Calculated properties

NiSnC (F-43m, no. 216) / r²SCAN / ΔH_f: 1.3 eV atom⁻¹
CaHg2ZrS4 (Pc, no. 7) / PBE (remark: doubtful: it includes the strain energy of another functional's geometry) / ΔH_f: -1.0 eV atom⁻¹
In3B2N5 (R3m, no. 160) / PET-OMAD-S (machine-learned potential) / ΔH_f: 0.1 eV atom⁻¹
TaSnS4 (P-3m1, no. 164) / MACE-MPA-0 (machine-learned potential) (remark: doubtful: it includes the strain energy of another functional's geometry) / ΔH_f: -0.5 eV atom⁻¹
Pb2Cd2SeTe3 (Pmmm, no. 47) / PET-OMat-S (machine-learned potential) / ΔH_f: -0.4 eV atom⁻¹
MoReSe4 (P-6m2, no. 187) / PBE (remark: doubtful: it includes the strain energy of another functional's geometry) / ΔH_f: -0.3 eV atom⁻¹
AgCu5Al2 (R-3m, no. 166) / rev-vdW-DF2 / ΔH_f: -0.1 eV atom⁻¹
Sn3GeO8 (Pmm2) / PBEsol / ΔH_f: -1.7 eV atom⁻¹
Ti2RuFeO6 (R3, no. 146) / RPBE / ΔH_f: -1.9 eV atom⁻¹
Sr3RuFeO6 (R-3c, no. 167) / PBE+U / ΔH_f: -2.4 eV atom⁻¹
ZrSiGe2 (Amm2) / PET-OMat-S (machine-learned potential) / ΔH_f: -0.1 eV atom⁻¹
BaSnHf2O6 (P4/mmm, no. 123) / PBEsol / ΔH_f: -3.0 eV atom⁻¹
MnHgSSe (R3m) / PW91 (remark: not the ground state) / ΔH_f: -0.5 eV atom⁻¹
HfTiTe4 (Cmmm, no. 65) / LDA (remark: doubtful: it includes the strain energy of another functional's geometry) / ΔH_f: -0.6 eV atom⁻¹
Co3PO4F3 (R3) / vdW-DF-cx / ΔH_f: -1.4 eV atom⁻¹
B4AsSb3 (P-4m2, no. 115) / PET-MAD-S 1.6 (machine-learned potential) / ΔH_f: 0.2 eV atom⁻¹
MgHgSeTe (Pmm2, no. 25) / PET-OMat-S (machine-learned potential) / ΔH_f: -0.6 eV atom⁻¹
WSiC2 (P3m1, no. 156) / revPBE (remark: doubtful: it includes the strain energy of another functional's geometry) / ΔH_f: 0.2 eV atom⁻¹
Ag3Au3Sn2 (R-3m) / r²SCAN (remark: doubtful: it includes the strain energy of another functional's geometry) / ΔH_f: 0.0 eV atom⁻¹
Ba2InVO6 (P4/mmm, no. 123) / PBEsol / ΔH_f: -2.4 eV atom⁻¹
PdTaVS6, free-standing 2D crystal / PBEsol (remark: doubtful: it includes the strain energy of another functional's geometry) / ΔH_f: -0.7 eV atom⁻¹
WNiAl3 (I4mm, no. 107) / PBE / ΔH_f: -0.2 eV atom⁻¹
Bi6Se2Te7 (C2/m, no. 12) / LDA (remark: doubtful: it includes the strain energy of another functional's geometry) / ΔH_f: -0.2 eV atom⁻¹
TaWAl2N4 (P3m1, no. 156) / PBEsol / ΔH_f: -0.9 eV atom⁻¹
MgSn7O8 (I4mm, no. 107) / LDA / ΔH_f: -1.7 eV atom⁻¹
Sc3InN4 (Pmmm) / PBEsol / ΔH_f: -1.5 eV atom⁻¹
Sr2ScTaO6 (P4/mmm, no. 123) / PW91 / ΔH_f: -3.3 eV atom⁻¹
PbSnO2S (P4/mmm) / LAK / ΔH_f: -1.2 eV atom⁻¹
B6Sb (R-3m, no. 166) / r²SCAN / ΔH_f: 0.0 eV atom⁻¹
Mg2GeTiO6 (P4/mmm) / PBEsol / ΔH_f: -2.2 eV atom⁻¹
InAlGa2O6 (Cm, no. 8) / LDA / ΔH_f: -2.3 eV atom⁻¹
WCrP2Cl2 (P-6m2, no. 187) / r²SCAN (remark: doubtful: it includes the strain energy of another functional's geometry) / ΔH_f: 0.1 eV atom⁻¹